Calculated properties

CaPtAl4 (space group P21/m), In substituting for Al (4-fold site), 1 in 16 | r²SCAN+SOC (remark: doubtful: it includes the strain energy of another functional's geometry) | ΔE_sub: 0.67 eV
WGe2 (space group I4/mmm), As substituting for Ge, 1 in 18 | DFT (PBEsol) | ΔE_sub: 0.25 eV
Nb5Te4 (space group I4/m), substitutional B impurity at the Te site (B_Te), 1 in 12 | DFT (PBEsol) | ΔE_sub: 1.20 eV
SnGa4Sb2Te (space group I-42m), substitutional As impurity at the Te site (As_Te), 1 in 4 | HSE06 hybrid DFT | ΔE_sub: 0.58 eV
Ca5Ge3 (space group I4/mcm), substitutional Sb impurity at the Ge site (Sb_Ge) (8-fold site), 1 in 12 | r2SCAN meta-GGA | ΔE_sub: -1.52 eV
Y4GeBiSe2 (space group P2/m), P substituting for Bi, 1 in 4 | r²SCAN+SOC (remark: doubtful: it includes the strain energy of another functional's geometry) | ΔE_sub: -2.02 eV
GaRh2YSi (space group P4/nmm), substitutional Hf impurity at the Y site (Hf_Y), 1 in 8 | DFT (PBEsol) (remark: doubtful) | ΔE_sub: 0.85 eV
Nb4CuSi (space group P4/mcc), Au substituting for Cu, 1 in 4 | PET-MAD-S 1.6 (machine-learned potential) | ΔE_sub: -0.27 eV
C15 NbCr2 (space group Fd-3m), Re substituting for Cr, 1 in 16 | r2SCAN meta-GGA | ΔE_sub: -0.60 eV
Mg2SiTe4 (space group I-42m), Bi substituting for Si, 1 in 8 | r²SCAN+D3(BJ)-ATM | ΔE_sub: 0.91 eV
Zn2Cl3Br (space group Pmm2), substitutional Cd impurity at the Zn site (Cd_Zn) (next to 2 Br and 2 Cl), 1 in 8 | rVV10 | ΔE_sub: 0.32 eV
Al4Mo (space group Cm), substitutional Mg impurity at the Mo site (Mg_Mo) (10-fold site), 1 in 6 | r²SCAN+SOC (remark: doubtful: it includes the strain energy of another functional's geometry) | ΔE_sub: 2.15 eV
SnFrTe3 (space group P-1), substitutional In impurity at the Sn site (In_Sn), 1 in 6 | PET-MAD-S 1.6+D3(BJ) (machine-learned potential) | ΔE_sub: -0.45 eV
monazite-type CrLaO4, substitutional Cl impurity at the O site (Cl_O) (site 1 of 4), 1 in 16 | r²SCAN+rVV10 (remark: doubtful: it includes the strain energy of another functional's geometry) | ΔE_sub: 1.54 eV
V9Te8 (space group P1), substitutional Mo impurity at the vanadium site (Mo_V) (site 1 of 9), 1 in 18 | r2SCAN meta-GGA | ΔE_sub: 0.52 eV
ScO2 (space group C2/m), substitutional As impurity at the O site (As_O) (next to 4 Sc), 1 in 16 | r2SCAN meta-GGA | ΔE_sub: 5.68 eV
Ir2Ga9 (space group Pc), Zn substituting for Ga (site 4 of 9), 1 in 36 | DFT (PBEsol) | ΔE_sub: 0.23 eV
3R-InAgO2, substitutional Pd impurity at the In site (Pd_In), 1 in 7 | DFT (PBEsol) | ΔE_sub: 3.44 eV
La4Mg3Ge (space group P4/mmm), substitutional Cd impurity at the Mg site (Cd_Mg) (14-fold site), 1 in 12 | HSE06 hybrid DFT | ΔE_sub: -0.43 eV
Al2InP3 (space group Cc), substitutional As impurity at the P site (As_P) (site 3 of 3), 1 in 24 | DFT-LDA (remark: doubtful: it includes the strain energy of another functional's geometry) | ΔE_sub: 0.15 eV
BiSc4As2 (space group P2_1/m), substitutional Sb impurity at the Bi site (Sb_Bi), 1 in 4 | DFT (PBEsol) | ΔE_sub: -0.49 eV
Tl2NaKBr4 (space group P2/m), substitutional Pb impurity at the Tl site (Pb_Tl) (site 1 of 2), 1 in 8 | DFT (PBEsol) | ΔE_sub: 1.55 eV
TaZr3Ca4N8 (space group R-3m), substitutional P impurity at the N site (P_N) (next to 3 Ca and 3 Zr), 1 in 16 | r2SCAN meta-GGA | ΔE_sub: 3.00 eV
Pd2Ag5 (space group C2/m), Cu substituting for Ag (site 1 of 3), 1 in 20 | r2SCAN meta-GGA | ΔE_sub: 0.29 eV